Computed values

MACE-MPA-0 (machine-learned potential) predicts that Cd₂PbS₃ (space group P3m1) has a c11 of 40.04 GPa, a c12 of 48.35 GPa, a c13 of 30.00 GPa, a c33 of 69.89 GPa and a c44 of -22.68 GPa.
MACE-MPA-0 (machine-learned potential) predicts that Ge₂Ni₂PdW (space group P4mm) has a c11 of 184.6 GPa, a c12 of 188.6 GPa, a c13 of 157.1 GPa, a c33 of 266.2 GPa and a c44 of 47.85 GPa.
PBEsol predicts that Cd₆FNSi₂ (space group Fm3̄m) (remark: doubtful: the cell is unstable against strain in DFT) has a c11 of 102.5 GPa, a c12 of 54.87 GPa and a c44 of -19.99 GPa.
SevenNet-l3i5 (machine-learned potential) gives F₆OsSr (space group R3̄) (remark: doubtful: the cell is unstable against strain in DFT) a c11 of 65.34 GPa, a c12 of 42.32 GPa, a c13 of 29.23 GPa, a c33 of 93.77 GPa and a c44 of 10.17 GPa.
PBEsol gives NaCl₃ (sodium trichloride) (space group R3̄m) a c11 of 13.56 GPa, a c12 of 9.77 GPa, a c13 of 15.20 GPa, a c33 of 57.29 GPa and a c44 of 0.85 GPa.
r2SCAN predicts that CsO₄RbW (space group I4̄) has a c11 of 24.39 GPa, a c12 of 16.66 GPa, a c13 of 13.75 GPa, a c33 of 14.95 GPa and a c44 of -0.17 GPa.
MACE-MPA-0 (machine-learned potential) predicts that H₄PbTi (space group R3̄m) (remark: doubtful: the cell is unstable against strain in DFT) has a c11 of 108.2 GPa, a c12 of 39.43 GPa, a c13 of 31.04 GPa, a c33 of 87.41 GPa and a c44 of -21.37 GPa.
SevenNet-0+D3(BJ) (machine-learned potential) gives CBrN (space group I4mm) a c11 of 3.00 GPa, a c12 of 6.09 GPa, a c13 of -2.61 GPa, a c33 of 100.2 GPa and a c44 of -2.07 GPa.
rVV10 predicts that C (carbon) (space group I4/mmm) (remark: doubtful: the cell is unstable against strain in DFT) has a c11 of -166.9 GPa, a c12 of 626.5 GPa, a c13 of 6.89 GPa, a c33 of 90.50 GPa and a c44 of -7.72 GPa.
PET-OMat-S (machine-learned potential) predicts that AgCo₃Cu₂In₂ (space group R3m) has a c11 of 196.4 GPa, a c12 of 101.0 GPa, a c13 of 80.28 GPa, a c33 of 205.4 GPa and a c44 of 23.38 GPa.
HSEsol gives Ge₂MoTi₂ (space group P4/mbm) (remark: doubtful) a c11 of 47.83 GPa and a c12 of 468.8 GPa.
MACE-MPA-0 (machine-learned potential) gives Cu₂MgO₂Se₂Sr₂ (space group I4/mmm) a c11 of 153.9 GPa, a c12 of 57.24 GPa, a c13 of 41.45 GPa, a c33 of 95.60 GPa and a c44 of -5.46 GPa.